The (001) surface of CsThIr4Ge4 (space group P4/nmm) was studied in PBEsol, where its surface energy γ equals 0.3 J/m^2.
ZnPdTi₆ (space group Pmna) was studied in r2SCAN+rVV10, where its bulk elastic modulus equals 132 GPa.
Mg₂YGd₂Si₃O₁₁N (space group I4̄) was studied in HSE06, where its calculated smallest direct gap equals 3.68 eV and its calculated electronic band gap E_g with SOC included equals 3.67 eV.
Within r²SCAN, the (011) surface of DyIn3O6 (space group I212121) is found to have a surface energy γ of 1.3 J/m^2.
Within r²SCAN, Ta4MnAl7 (space group R-3m) is found to have a formation energy from the elements of -0.4 eV/atom.
Within r²SCAN, Ta2RuAu (space group Fm-3m) (remark: the magnetic order is undecided) is found to have a total magnetic moment per atom of 0.0 μB/atom.
A (010) slab of Fe₃V₂O₁₂As (space group Cmcm) was studied in r2SCAN+U, where its surface energy γ equals 0.7 J/m^2.
Within LDA, Pd₃Ta (space group P6₃/mmc) is found to have a modulus of elasticity in shear of 103 GPa and a Young modulus of 273 GPa.
Pd₂Ac (space group Cmcm) was studied in r²SCAN, where its volume per atom equals 23 Å3/atom.
ordered Sn₀.₁Ge₀.₉ (space group I4̄) was studied in r2SCAN+rVV10, where its total magnetic moment per atom equals 0.0 μB/atom.
Within r²SCAN, NiTa (space group P4/nmm) is found to have a formation energy from the elements of -0.2 eV/atom.
Within r²SCAN, RbKMgSnS4 (space group I222) is found to have a total magnetic moment per atom of 0.0 μB/atom.
Al₆Zn₁₆Ag₇Tl₃Te₃₂ (space group Cm) (spin-unpolarized) was studied in HSEsol, where its calculated bandgap energy equals 1.4 eV.
BiMg₂KSe (space group Pnma) was studied in HSE06+D3, where its calculated bandgap energy equals 1.6 eV.
The (11-20) surface of MnCo4Al5 (space group R-3m) was studied in r²SCAN, where its surface energy γ equals 2.1 J/m^2.
Sn₂KI₄Br (space group Cmcm) was studied in r²SCAN, where its formation energy from the elements equals -0.9 eV/atom.
Within r2SCAN+rVV10, a (115) slab of AlInOTe₂ (space group Cm) (remark: perhaps lowered by a distortion) is found to have a surface energy γ of 0.4 J/m^2.
GaHf₄C₂ (space group Cmcm) was studied in r²SCAN, where its particle elongation (Gibbs–Wulff construction) equals 1.02, its flatness of the equilibrium crystal habit equals 1.05, its relative area of the most exposed facet family in the Wulff construction equals 48 %, its weighted surface energy of the Wulff shape equals 2.11 J/m^2, its nanoparticle formation energy (size 5 nm) equals -0.556 eV/atom and its Wulff crystal sphericity equals 0.90.
A neutral missing O atom (VO) in Al₂Ga₃Y₃O₁₂ (space group Ia3̄d) (O-rich growth conditions) was studied in r²SCAN, where its formation enthalpy equals 5.3 eV.
pilsenite (Bi₄Te₃) was studied in r2SCAN+rVV10, where its particle elongation (Gibbs–Wulff construction) equals 1, its flatness of the equilibrium crystal habit equals 2.04, its relative area of the most exposed facet family in the Wulff construction equals 41 %, its weighted surface energy of the Wulff shape equals 0.36 J/m^2, its nanoparticle formation energy (size 5 nm) equals -0.091 eV/atom and its Wulff crystal sphericity equals 0.84.
TaDyBa₂O₆ (space group I4/m) was studied in r²SCAN, where its formation energy from the elements equals -3.5 eV/atom.
The (1-10) surface of Cs2Ge2SiO7 (space group P-1) was studied in r2SCAN+rVV10, where its surface energy γ equals 0.4 J/m^2.
Ni₂KP₄ (space group I4/mmm) was studied in r²SCAN, where its density equals 3.91 g cm⁻³, its decomposition energy (negative if stable) equals 30 meV/atom, its cohesive energy per atom equals 3.87 eV/atom and its density of states at the Fermi level equals 0.48 per eV per atom.
Within r²SCAN, InW₇Ta₆Sb₂ (space group P4/mmm) is found to have a density of 15.20 g cm⁻³, a cohesive energy per atom of 7.00 eV/atom and a density of states at the Fermi level of 0.449 per eV per atom.